Compound	Space group	System	Method	Calculated E_gap [eV]
ZnCdGa₄Se₈	#5	-	r2SCAN+rVV10	1.9
Mg₄GeSiO₈	#216	lattice fixed to that of Mg₄SnSiO₈	DFT (PBEsol)	3.3